r²SCAN on HSE06 geometries run on monoclinic hafnia [P2₁/c, #14], tungsten-strontium pair (W_Hf–Sr_Hf), charge +1, spin 1/2, about C1 symmetry, nucleus: Hf with 7 O at 2.01 to 2.49 Å, 2.03 Å from the atom with the most spin (remark: this charge is never the stable one; the isotropic part lacks core polarization) finished: ¹⁷⁷Hf Fermi contact hyperfine interaction = -20.3 MHz, ¹⁷⁷Hf anisotropic hyperfine parameter b (A∥ = a + 2b) = -0.80 MHz
DD-PBE0 on HSE06 geometries run on ordered Hf₀.₅Zr₀.₅O₂ [Pc, #7], nitrogen-aluminum pair (N_O–Al_Zr), polar orthorhombic phase, Hf and Zr in alternate (001) planes, charge +3, spin 1/2, on the O site with 1 Hf and 2 Zr at a mean 2.11 Å, about C1 symmetry, nucleus: Hf with 7 O at 2.10 to 2.25 Å, 3.17 Å from the atom with the most spin (remark: the isotropic part lacks core polarization) finished: ¹⁷⁷Hf Fermi contact hyperfine interaction = 13.1 MHz, ¹⁷⁷Hf anisotropic hyperfine parameter b (A∥ = a + 2b) = 1.32 MHz